* HfCp2Me2 adsorbed on amorphous SiO2 with 2.1 OSiMe3 and 2.1 OH per nm², adsorbed without dissociation, 0.69/nm²: ωB97M-V//r2SCAN+rVV10 (remark: not checked against measurements; one small patch, and a learned potential made the glass; the surface is metastable, as it has a lower form) adsorption energy (negative if bound) -0.96 eV